a mean-field microkinetic model on rev-vdW-DF2 (worse than guessing on published processes) gives thermal ALD of Rh on Rh(111) using CpRh(C2H4)2 followed by H₂O (doses: 10 Pa for 2 s then 100 Pa for 10 s, with 5 s purges) (remark: this model missed its lab check; the model has no sink for the precursor's carbon, so any that stays limits growth; no sign that the precursor is stable; rests on which adsorbates are assumed to crowd each other; the precursor may go on decomposing, so the real window may end far lower; the film may be impure) a maximum ALD window temperature in a 50–400 °C scan of 400 °C. a mean-field microkinetic model on rev-vdW-DF2 (worse than guessing on published processes) predicts that thermal ALD of Ru on Ru(10-15) from Ru(EtCp)2, then HCOOH (doses: 10 Pa for 2 s then 100 Pa for 10 s, with 5 s purges) (remark: this model missed its lab check; every site acts as a step edge in the model; the precursor already loosens a ligand as it lands; the model has no sink for the precursor's carbon, so any that stays limits growth; no sign that the precursor is stable; rests on which adsorbates are assumed to crowd each other; the precursor may go on decomposing, so the real window may end far lower; the film may be impure) has a maximum ALD window temperature in a 50–400 °C scan of 400 °C.